Simulation summary

crystal	symmetry	system	functional	remark	formation energy [eV]
Hf3Ta2NbN6	P3m1	neutral point defect V_Nb, 48-atom cell, μi = μi(pure element)	r2SCAN	-	2.98
La3AuAl3	C2/m	neutral point defect V_La (next to 6 Al, 2 Au and 3 La), 42-atom cell, μi = μi(pure element)	LDA	doubtful: it includes the strain energy of another functional's geometry	2.26
ScMo2Al4	I4/mmm	neutral point defect C_i, 28-atom cell, μi = μi(pure element)	vdW-DF3-opt2	doubtful: it includes the strain energy of another functional's geometry	1.19
CaScAsO	Pmma	neutral point defect As_Ca, 32-atom cell, μi = μi(pure element)	r2SCAN+D3(BJ)	-	5.46
murdochite-type Mg6MnO8	-	neutral point defect O_i, 30-atom cell, μi = μi(pure element)	HSE06	-	2.63
MgRhNiIn	F-43m	neutral Mg vacancy, 32-atom cell, from the pure elements	HSE06	doubtful: it includes the strain energy of another functional's geometry	2.45
ZrCuAl2	C2/m	neutral Zr vacancy (20-fold site), 36-atom cell, from the pure elements	PBEsol	-	3.34
Au2Ag5Al	Pbam	neutral Al-on-Ag antisite (site 1 of 3), 32-atom cell, from the pure elements	PET-MAD-S 1.6 (machine-learned potential)	-	-0.20
Ti4RhPd	P4/mmm	neutral point defect V_Ti (next to 1 Pd, 4 Rh and 9 Ti), 54-atom cell, μi = μi(pure element)	r2SCAN	doubtful	3.50
YSc5InN7	R3m	neutral point defect Y_Sc (site 2 of 5), 42-atom cell, μi = μi(pure element)	HSE06	doubtful: it includes the strain energy of another functional's geometry	0.74
ZrNiAuAl	P-6m2	neutral point defect V_Au, 32-atom cell, μi = μi(pure element)	PBEsol	-	2.21
TiCrC2	P63/mmc	neutral point defect V_C, 32-atom cell, μi = μi(pure element)	r2SCAN	-	1.03
Y4Zn3Al	Pmmm	neutral point defect C_i, 32-atom cell, μi = μi(pure element)	HSE06	doubtful: it includes the strain energy of another functional's geometry	-0.13
Nb3Ru4Ga	R-3m	neutral point defect V_Nb (14-fold site), 32-atom cell, μi = μi(pure element)	r2SCAN+SOC	-	1.12
SrRh2P2	I4/mmm	neutral point defect P_i, 25-atom cell, μi = μi(pure element)	r2SCAN	-	1.13
Rb2Li2ZrTe4	C2	neutral point defect Li_Zr, 36-atom cell, μi = μi(pure element)	vdW-DF-cx	doubtful: it includes the strain energy of another functional's geometry	2.45
Ba4SbSe2Br	I4/mmm	neutral point defect V_Ba (next to 2 Br, 2 Sb and 2 Se), 32-atom cell, μi = μi(pure element)	PET-OMat-S+D3(BJ) (machine-learned potential)	-	3.92
trititanium aluminide	I4/mmm	neutral point defect V_Al, 36-atom supercell, Ti-rich conditions	HSE06	doubtful: it includes the strain energy of another functional's geometry	2.71
Ti2FeIr2CuAl2	P-4m2	neutral Fe-on-Al antisite, 32-atom cell, from the pure elements	r2SCAN	-	1.73
MgSn4Te5	C2/m	neutral Te vacancy (site 1 of 3), 30-atom cell, from the pure elements	vdW-DF	doubtful: it includes the strain energy of another functional's geometry	1.85
Mg4La2PdAu	Amm2	neutral point defect N_i, 32-atom cell, μi = μi(pure element)	r2SCAN+SOC	doubtful: it includes the strain energy of another functional's geometry	-1.70
Y2Pt4Al3Ge	P-4m2	neutral Al-on-Pt antisite (site 2 of 3), 30-atom cell, from the pure elements	PBEsol	-	1.38
TaNb3VN5	Amm2	neutral point defect v_Ta, 50-atom cell, μi = μi(pure element)	PBEsol	-	3.57
Hf2CoCu3Al2	P3m1	neutral Al-on-Cu antisite (next to 3 Al, 1 Co, 3 Cu and 4 Hf), 32-atom cell, from the pure elements	r2SCAN	-	-0.10